Calculated properties

Q: What does r²SCAN+rVV10 give for the (100) facet of LuCs3As2 (space group Ibam, No. 72)?
A: The E_surf is 0.2 J m⁻².

Task: estimate the r²SCAN+rVV10 result for ZrCuCsBr6 (space group P1, No. 1).
Answer: net spin moment 0.0 μ_B/atom

Q: What does DFT (PBE) give for CoLa2 (space group Pnnm, No. 58)?
A: The calculated band gap is 0.0 eV.

Q: What does r2SCAN meta-GGA give for C15 LaRu2 (space group Fd-3m)?
A: The ΔHf is -0.1 eV per atom.

Q: What does BEEF-vdW give for KRb2CsF4 (space group P4/mmm, No. 123)?
A: The average volume per atom is 25 A^3/atom.

Q: What does r2SCAN meta-GGA give for AlNiPu (space group P-62m, No. 189)?
A: The theoretical density is 10.27 g/cm3, the energy relative to competing phases is 17 meV atom⁻¹, the cohesion energy is 4.30 eV per atom and the D(EF) is 0.79 per eV per atom.

Q: What does r²SCAN+U+rVV10 give for HgFe12O13Cl12 (space group P21/m)?
A: The net spin moment is 0.0 μ_B/atom.

Task: estimate the r²SCAN+rVV10 result for a neutral Se vacancy in stannite CuZn2GaSe4 (space group I-42m).
Answer: total magnetic moment change ΔM upon vacancy formation 0.00 μ_B

Task: estimate the DFT code (PBEsol) result for MoSe2: monolayer MoSe2 with 3 H added and 2 Se removed, structure 70954f.
Answer: energy referenced to the starting point -3.43 eV

Q: What does DFT (PBE) give for Y2CsTe3 (space group P63/mmc, No. 194)?
A: The theoretical density is 5.27 g/cm3, the cohesion energy is 4.10 eV per atom and the D(EF) is 0.51 per eV per atom.

Q: What does r²SCAN+rVV10 give for the (001) facet of Ir2CaGe2 (space group I4/mmm, No. 139)?
A: The vacuum work function is 2.4 eV.

Task: estimate the r2SCAN meta-GGA result for the (001) facet of HfPoS (space group Pnma, No. 62).
Answer: vacuum work function 4.6 eV

Q: What does DFT (PBEsol) give for GaAcGe (space group Imma, No. 74)?
A: The average volume per atom is 25 A^3/atom.

Q: What does VASP (PBEsol with hybrid band edges) give for SnS with 10^18.5 thallium dopant atoms per cubic centimetre, synthesized at 360 °C with the anion share set to 1 (remark: in holes, at the solubility limit)?
A: The base-10 logarithm of the doping limit per cm³ is 20.12.

Task: estimate the r²SCAN+rVV10 result for Li5KO3 (space group P4/nmm, No. 129).
Answer: net spin moment 0.0 μ_B/atom

Task: estimate the r²SCAN+D4 result for ZrYLiTe4 (space group P3m1, No. 156).
Answer: E_exf per unit area 20.5 meV Å⁻² and exfoliation energy excluding the vdW contribution 10.7 meV Å⁻²

Q: What does r2SCAN meta-GGA give for Ba2H3I (space group P-3m1, No. 164)?
A: The net spin moment is 0.0 μ_B/atom.

Task: estimate the HSE06 hybrid DFT result for ZnBiO2Cl (space group P4mm, No. 99).
Answer: calculated minimum direct band gap 4.16 eV

Q: What does r2SCAN meta-GGA give for W2Os2Ir (space group Cmcm)?
A: The theoretical density is 21.15 g/cm3, the energy relative to competing phases is 89 meV atom⁻¹, the cohesion energy is 7.95 eV per atom and the D(EF) is 0.70 per eV per atom.

Q: What does DFT (PBE) give for Ir2Ac (space group Fd-3m, No. 227)?
A: The theoretical density is 16.65 g/cm3, the energy relative to competing phases is -90 meV atom⁻¹, the cohesion energy is 6.66 eV per atom and the D(EF) is 0.37 per eV per atom.

Task: estimate the VASP (PBEsol with hybrid band edges) result for GaSe with 10^16.55 beryllium dopant atoms per cubic centimetre, synthesized at 550 °C with the anion share set to 1.
Answer: decimal logarithm of the hole number density per cubic centimetre 13.67 and dopant chemical potential relative to saturation 0.134 eV

Task: estimate the DFT (PBEsol) result for La2Pt2InGe3 (space group Immm).
Answer: theoretical density 9.83 g/cm3 and D(EF) 0.39 per eV per atom

Task: estimate the r2SCAN meta-GGA result for TbZrNi2Sb2 (space group R3m).
Answer: energy relative to competing phases 27 meV atom⁻¹

Q: What does r2SCAN meta-GGA give for a neutral missing N atom (VN) in Th2Ni2LaN5 (space group Immm, No. 71) (N-rich)?
A: The defect formation enthalpy ΔHf is 0.3 eV.

Task: estimate the DFT (PBEsol) result for Al2PtSr (space group Cmcm, No. 63).
Answer: average volume per atom 22 A^3/atom

Q: What does G0W0 with the Bethe-Salpeter equation (from r²SCAN) give for TaLaO2F4 (space group I4/m, No. 87) (remark: estimated for the indirect exciton, with the direct one at 4.60 eV)?
A: The calculated G0W0+BSE optical gap is 4.29 eV.

Q: What does r²SCAN+rVV10 give for Cs3H2F4I (space group Amm2, No. 38)?
A: The ΔHf is -2.3 eV per atom.

Task: estimate the DFT (PBEsol) result for U3Tl10K2O15 (space group Cm, No. 8).
Answer: theoretical density 8.85 g/cm3

Task: estimate the r2SCAN meta-GGA result for the (112) facet of Cu3Sc (space group I4/mmm, No. 139).
Answer: E_surf 1.4 J m⁻²

Task: estimate the RPBE result for the (100) facet of Zn2Ba4SiSb3 (space group Cm, No. 8).
Answer: RPBE activation energy for NH3 dissociation from the gas phase 0.56 eV, dissociation barrier of adsorbed NH3 (RPBE) 0.99 eV, RPBE energy of the NH3 dissociation transition state relative to the gas-phase molecule and clean surface 0.56 eV, ΔE_ads of undissociated NH3 at the RPBE level -0.43 eV and E_ads(dissociated NH3, adjacent fragments, RPBE) -0.59 eV

Q: What does DFT (PBEsol) give for Cs2BaW2O8 (space group R-3m)?
A: The net spin moment is 0.0 μ_B/atom.

Q: What does r²SCAN+rVV10 give for Ba2PdTe (space group R-3m)?
A: The ΔHf is -1.2 eV per atom.